| Formula | Space group | Case | Functional | Result |
|---|---|---|---|---|
| ordered AlSb0.75As0.25 | P-43m | - | r2SCAN+rVV10, harmonic | single-axis r.m.s. atomic displacement √⟨u²⟩ of Sb at T = 298 K (r2SCAN with van der Waals correction) 0.0938 angstrom |
| Tb2Fe3Al | R-3m | j: 1.1, double counting: fixed, bands: r2scan, kelvin: 600 | r2SCAN+DMFT at 600 K with J = 1.1 eV and a fixed double counting | relative change in resistivity for a tenfold reduction in the assumed scattering rate 9 %; paramagnetic PF (DMFT, 600 K) 0.1 μW/(cm K²); κ_el (DMFT, PM phase, T = 600 K) 12.2 W/(m K) |
| Ta3W5 | Im-3m | - | r2SCAN meta-GGA | volume 16.5 Å³ per atom |
| Ba3ZnIn(010) | Pmc21 | - | r2SCAN meta-GGA | work function Φ 2.16 eV |
| BaSeO4 | Pnma | - | HSE06 hybrid DFT | computed band-gap energy 6.20 eV |
| Cu2ZnSiTe2S2 | C2 | - | r2SCAN's bands fitted to HSE06's (with spin-orbit coupling) | band gap used in the calculation (HSE06 with spin-orbit coupling) 1.69 eV |
| TlTeI3 | P1 | - | r2SCAN meta-GGA | B_0 9 GPa |
| fergusonite GdNbO4 | - | - | r2SCAN, quasi-harmonic to first order | r²SCAN orientation-averaged coefficient of linear thermal expansion at room temperature 10.5 10⁻⁶/K; r2SCAN average linear TEC in the range 300–1000 K 11.6 10⁻⁶/K; r2SCAN-calculated mean Grüneisen constant at room temperature 1.70; r2SCAN thermal pressure coefficient at room temperature 4.25 MPa/K |